Calculated properties

Si-Si bond oxidation in an aqueous medium with ClO⁻ as the oxidant (silicon represented by a SiF3-SiH3 cluster) (3 further explicit waters, etchant at 1 mol/L, multistep oxidation) was studied in PBE0-D3(BJ)/SMD//B3LYP-D4 (remark: this method missed its lab check), where its Gibbs free energy of association of the separated reactants into the reactant complex at 25 °C equals 42.1 kJ mol⁻¹, its free energy ΔG of the reaction intermediate referenced to infinitely separated reactants (adduct, 25 °C) equals -19.7 kJ mol⁻¹, its Gibbs energy of the second transition state relative to the separated reactants (2 Si-O bonds form, Si-Si breaks, O-Cl breaks and 2 H transfers, 25 °C) equals 37.6 kJ/mol and its ΔG of the product complex vs. separated reactants (25 °C) equals -482.2 kJ mol⁻¹. An ordered monolayer of the alcohol C8H18O (R-OH → RO* + ½ H2, R = octyl) on bare (110)-oriented molybdenum surface (4.77 molecules per nm², 1 per cell) was studied in optB88-vdW on rev-vdW-DF2 geometries (remark: this kind of calculation missed its lab check; such changes were mostly too negative; noisy by about 0.05 eV), where its work function shift relative to the uncoated surface equals -2.08 eV. Within harmonic transition-state theory on optB88-vdW//rev-vdW-DF2, the reaction Ni(cyclo[CCHCHCHCH])* → Ni* + cyclo[CCHCHCHCH]* on Ni(111) (remark: the same calculation in rev-vdW-DF2 missed its lab check on barriers; an adsorbate's ring lies on the surface, and has nearly left its metal; the saddle has no imaginary mode on a rigid slab) is found to have a 200 °C forward rate constant, log10(k/s⁻¹) of 4.4, a 300 °C forward rate constant, log10(k/s⁻¹) of 5.9 and a 400 °C forward rate constant, log10(k/s⁻¹) of 6.9. Within r2SCAN+rVV10, a Cu adatom on Nb(100) is found to have a shortest adatom–Nb bond length at the saddle point of the hop with the lowest activation energy of 2.56 angstrom, a zTS − z_top(clean) for the lowest-barrier hop of 2.12 angstrom, an atoms-in-molecules (AIM) charge at the saddle point of the minimum-barrier hop of -0.52 e and a magnitude of the adatom's Hirshfeld magnetic moment (spin only) at the easiest hop's transition state of 0.00 μ_B. Within r2SCAN+rVV10, the band of the in-plane vibration of H bonded to three Ir (the higher in wavenumber of 2 such; one mode per cell) at the reacting site before the step NMe2* + H* → HNMe2 (earlier: HNMe2 dissociates at a bond to H) on Ir(111) with no preadsorbed species (1.0 nm² cell) (remark: not checked against measurements) is found to have an IR intensity per cell from the dynamic dipole normal to the surface of 0.3 km/mol. Within a mean-field microkinetic model on optB88-vdW//rev-vdW-DF2 (worse than guessing on published processes), Ni(EtCp)2/SiH2Cl2 thermal ALD of NiSi2 on Si-terminated NiSi2(111) (doses: 10 Pa for 2 s then 100 Pa for 10 s, with 5 s purges) (remark: this model missed its lab check; growth from the precursor alone may be false; the model has no sink for the precursor's carbon, so any that stays limits growth; saturation is unsure, as dense layers rebuild the surface; no growth of NiSi2; that may be false, as this functional puts deposition too far uphill; deposition starts late, within 200 more cycles) is found to have a net GPC (Ni, 100 °C) of 0.00 atoms/nm² and a net GPC (Si, 100 °C) of 0.00 atoms/nm². Within GGA-PBEsol, a superlattice of alternating (111) layers of perovskite SrZrO3 and BaZrO3 (2 and 2 cation planes in turn, stress-free, space group P-1, pseudocubic axes a ≤ b ≤ c, single domain at 0 K and fixed strain) (remark: not checked against measurements; its symmetry isn't settled) is found to have a minimum eigenvalue of the total (electronic + ionic) dielectric tensor of 35.8, a middle principal value of the diagonalised static permittivity tensor of 42.0 and a largest principal component of the total (electronic + ionic) static dielectric tensor of 68.3. Within PBEsol on HSE06 geometries, Mn on the Ga site next to Mg on the Ga site in gallium nitride (GaN) (charge -1, spin 2, about Cs symmetry, nucleus: Mg with 4 N at 2.03 to 2.09 Å, part of the defect, 3.13 Å from the atom with the most spin) is found to have a spin density integrated over the atom's Voronoi cell of 0.004 electrons.